Computed values

[LAK on r2SCAN geometries] InGaZnO4 with an amorphous structure, O atom (bonded to 1 In, 1 Ga and 1 Zn; 2.64 Å from the defect) at an O vacancy holding one H (charge +1; as H on metal; the missing O was bonded to 1 In, 2 Ga and 1 Zn; nearest metals Ga at 1.9 Å, Zn at 2.1 Å, In at 2.3 Å, Ga at 2.5 Å and Ga at 2.9 Å) (remark: such values missed their lab check; a learned potential made the glass): oxygen-17 quadrupolar coupling C_Q = 4.40 MHz
[r2SCAN+rVV10//rev-vdW-DF2] the reaction CH3CH2CH3* → CH3CH2CH2* + H* on Ni/Si-terminated NiSi(111) (remark: not checked against measurements): reaction energy relative to isolated adsorbed species, without coadsorbate interactions = -1.09 eV
[PBE0-D3(BJ) on r2SCAN+rVV10 geometries] amorphous ZrSiO4, reaction Si-O + H2O → Si-OH + H-O of one molecule with one Si-O bond, at one 1.58 Å bond picked as typical, with the attacked Si bonded to 4 O, and the leaving O to 1 Si and 1 Zr at an angle of 140° to the bond (remark: barely checked against measurements; a learned potential made the glass; other bonds change too; probably about 0.2 eV too low, to judge by coupled cluster on molecules; the search is unsure in glasses with a metal; the attacked bond doesn't fully break): transition-state energy relative to the gas-phase molecule and pristine glass = 1.17 eV
[r2SCAN-D4//ωB97X-D3(BJ)] electron-impact fragmentation of FeI(CO)4 gas into the cation Fe(CO)4⁺ and the atomic anion I⁻ (remark: not checked against measurements; a ground state's spin is unsure): thermodynamic threshold energy at 0 K = 6.92 eV
[DFT-r2SCAN] interstitially dissolved oxygen at the asymmetric 86° boundary between (8 -9 1 5) and (4 -3 -1 -15) facing planes in hcp ruthenium, number 1 of 143 candidate sites, most stable first, ranked by a machine-learned force field, solute areal density 0.97 nm⁻²: min. O-Ru interatomic distance, d_min = 1.97 Å, QTAIM (Bader) atomic charge of the O solute = -1.00 e, Voronoi volume of the oxygen solute atom = 11.6 Å³
[r2SCAN-D4//ωB97X-D3(BJ)] gas-phase dissociative electron attachment e⁻ + SiH3(OtBu) → SiH3 + OtBu⁻ (remark: not checked against measurements): thermodynamic threshold energy at 0 K = 2.69 eV
[DFT-PBEsol] C substituting for Si at the Σ9 (221)[1-10] symmetric tilt grain boundary in fluorite CoSi2, one solute atom per 1.27 nm² (remark: not checked against measurements): minimum segregation energy over all sites, relative to a substitutional site in bulk CoSi2 (negative if bound) = -1.20 eV
[DFT-HSE06] β-Si3N4 (P63/m), interstitial Ti, charge 0, spin 1, about Ci symmetry, nucleus: Si with 4 N at 1.73 to 1.74 Å, 3.47 Å from the atom with the most spin, mean of 2 alike, the lower in isotropic coupling's size of 2 such (remark: this charge is never the stable one): Voronoi atomic spin population ρ = 0.001 electrons, local p-channel spin population (PAW-sphere projection) = -0.001 electrons
[PBEsol on r2SCAN geometries] one additional La atom in an H-free amorphous SiOC network with 9% C, EF = E_CBM − Eg/2 (remark: not checked against measurements; the glass is a bond-switching model): stable charge state q = 1 e
[scalar-relativistic ωB97M-V] isolated neutral Si–Pt diatomic system, collision: head-on, energy: CM frame, electronic state: lowest found (remark: not checked against measurements; lacks spin-orbit coupling, which matters here): classical turning point at 1 eV = 1.604 Å, classical turning point at 3 eV = 1.556 Å, classical turning point at 10 eV = 1.442 Å, classical turning point at 30 eV = 1.272 Å, classical turning point at 100 eV = 1.038 Å, classical turning point at 300 eV = 0.809 Å
[r2SCAN+rVV10//rev-vdW-DF2] Al(CH3CH(CH2)CH3)2Cl* → Al(CH3CH(CH2)CH3)Cl* + CH3CH(CH2)CH3* on the Al-terminated γ-TiAl(110) surface (remark: this method puts whole depositions too far uphill; the slab's lower magnetic state isn't used): reaction energy relative to isolated adsorbed species, without coadsorbate interactions = -0.01 eV
[optB88-vdW//rev-vdW-DF2] SiHF3 adsorbed on the Si-terminated NiSi2(111) surface (remark: the same calculation in rev-vdW-DF2 missed its lab check on binding energies): ΔG of adsorption at 200 °C and a pressure of 10 Pa, harmonic adsorbate model = 0.83 eV, ΔG of adsorption at 300 °C and a pressure of 10 Pa, harmonic adsorbate model = 1.04 eV, ΔG of adsorption at 400 °C and a pressure of 10 Pa, harmonic adsorbate model = 1.25 eV
[rev-vdW-DF2] single W atom adsorbed on clean MgO(100) (remark: the same calculation in r2SCAN+rVV10 missed its lab check on barriers; assumes that the spin changes freely along the path): Ed (hopping, easiest direction) = 1.091 eV
[rev-vdW-DF2] bare (111)-oriented copper surface, ordered monolayer of the carboxylic acid C13H26O2 (R-COOH → RCOO* + ½ H2, R = dodecyl), molecules packed at 4.55 per nm², 1 to a cell (remark: not checked against measurements): per-molecule reaction energy ΔEr (from the uncoated surface and gaseous reactant, ΔEr < 0 favorable) = -1.56 eV, grafting energy per unit area from the vapour onto the ungrafted surface (negative = favourable) = -7.1 eV/nm², bare-surface work function Φ0 = 5.06 eV
[harmonic transition-state theory on optB88-vdW//rev-vdW-DF2] the reaction SiBr3CH3* → SiBr2CH3* + Br* on Mo(110) (remark: the same calculation in rev-vdW-DF2 missed its lab check on barriers; further bonds break past the saddle): base-10 logarithm of the forward reaction rate constant in s⁻¹ at 200 °C = 12.8, base-10 logarithm of the forward reaction rate constant in s⁻¹ at 300 °C = 12.8, base-10 logarithm of the forward reaction rate constant in s⁻¹ at 400 °C = 12.8, log10(k_rev/s⁻¹) at 300 °C, per site at unit coverages = 0.3, log10 of the probability of reaction per surface impingement from the gas at 300 °C = 0.0
[ωB97M-V//ωB97X-D3(BJ)] gaseous HfF(NH3), name: amminefluorohafnium (remark: a ground state's spin is unsure; more diffuse functions might bind the anion more): weight of H-centered 1s orbitals in the relaxed anion's excess-electron orbital = 13 %, weight of N-centered 2s orbitals in the relaxed anion's excess-electron orbital = 6 %, weight of Hf-centered 5d orbitals in the relaxed anion's excess-electron orbital = 5 %, share of the attached electron's orbital in the relaxed anion not accounted for by the isolated atoms' occupied shells = 77 %, r_rms of the extra electron's orbital in the relaxed anion = 4.0 Å
[binary-encounter-Bethe (BEB) theory on Hartree-Fock orbitals with an ωB97M-V threshold] gaseous ReCl4, name: rhenium tetrachloride (remark: not checked against measurements; Hartree-Fock's electronic state may differ from DFT's): maximum of the total ionization cross section σ_ion(E) for electron collisions = 15.8 Å², electron energy E_max at peak ionization cross section = 74 eV
[BEEF-vdW on rescaled rev-vdW-DF2 geometries] Sb in place of one Si atom in the top plane of the Si-terminated Mo3Si(110) surface (remark: the same calculation in rev-vdW-DF2 missed its lab check on pure metals): substitutional impurity formation energy (μ_Sb set by gaseous SbH3 minus 3/2 H2, μ_Si by bulk solid Si) = -1.84 eV, energy of the impurity at this site relative to the same kind of site 3.2 Å deep (negative means more stable here) = -2.36 eV
[rev-vdW-DF2//r2SCAN+rVV10] clean TiN(100), reaction MoO2Cl2 → MoO2Cl* + Cl* at a full inhibitor layer of 1-hexyne (bound by BuCCH → C6H9* + ½ H2; 5.6 per nm²), supercell area of 1.78 nm² (remark: not checked against measurements): reaction energy with the products still adsorbed, referenced to the separated reactants = -2.21 eV
[HSE06 on r2SCAN+rVV10 geometries] brookite TiO2 supercell of 16 formula units with 2 Ti replaced by Nd and 1 O removed, most stable arrangement identified, P1 cell fully relaxed at 0 GPa (remark: not checked against measurements; the brookite cell is partly reconstructed; the brookite cell's phonons weren't tested; 4f levels left out): theoretical electronic band gap = 4.18 eV
[DFT-r2SCAN] ZnTe, diffusion of interstitial hydrogen, path: the lowest for long-range travel, charge -1 (remark: a rival form or path lies close; not checked against measurements): migration volume ΔVm = ∂Em/∂P = -3.0 Å³, strain derivative of the migration barrier for biaxial strain in the (001) plane (tensile positive), minimum over orientations = -97 meV/%, strain derivative of the migration barrier for biaxial strain in the (001) plane (tensile positive), maximum over orientations = 61 meV/%, min. dE_m/dε over orientations (uniaxial stress ∥ [110], tensile ε > 0) = -123 meV/%, maximum strain derivative of the migration barrier over orientations, uniaxial stress along [110] (tensile strain positive) = 30 meV/%
[LAK with a full core hole on r2SCAN geometries] a-InGaZnO (In:Ga:Zn = 2:1:1), O atom (neighbours Ga at 1.92 Å (which has 5 O), In at 2.02 Å (5 O), In at 2.03 Å (6 O); 3.75 Å from the defect) at an O vacancy (charge 0; the missing O was bonded to 2 In, 1 Ga and 1 Zn; nearest metals Zn at 1.4 Å, In at 2.3 Å, In at 2.4 Å, Ga at 2.4 Å and Zn at 3.5 Å), spectral broadening 1 eV, measured ZnO peak used as the energy calibration standard (remark: not checked against measurements; a learned potential made the glass; it may ionize in a larger cell): absolute height of the 1st of 4 peaks in the oxygen K-edge absorption spectrum = 0.81 Mb, absolute height of the 2nd of 4 peaks in the oxygen K-edge absorption spectrum = 0.75 Mb, σ_peak (O K-edge XAS, peak 3 of 4) = 0.45 Mb, O K-edge XAS peak cross-section (peak 4 of 4) = 0.41 Mb
[r2SCAN+rVV10 on rescaled rev-vdW-DF2 geometries] substitutional In on the Ni site 3.8 Å below the Ni-terminated δ-Ni2Si(100) surface, lattice constants ordered b < a < c, indium displaced from the site upon relaxation (remark: the same calculation in rev-vdW-DF2 missed its lab check on pure metals; the clean slab may be magnetic; a host atom moved far off its site): ΔE for host + InH3(g) → host with In replacing one Ni + 3/2 H2(g) + Ni(s, ferromagnetic) = 0.53 eV
[PBEsol ΔSCF on r2SCAN+rVV10 geometries] hydroxylated monoclinic HfO2(-111), with 2.3 terminal OH and 2.3 bridging OH per nm², surface Hf atom (bonded to 6 O, and to F of the adsorbate; 1.6 Å below the adsorbate-free surface's top heavy atom) beside reacted CF2 (split into CHF (with H from the slab, on O) and F (on Hf)), coverage 0.76 per nm² (remark: its lab check passed, but had no case like this; its calibration, in a metal, may not carry over; other products may be lower; less sure for a transition metal in a compound): Hf 4f7/2 XPS peak position on a binding-energy scale zeroed at the adsorbate-free surface's vacuum level and calibrated with one measured line = 21.18 eV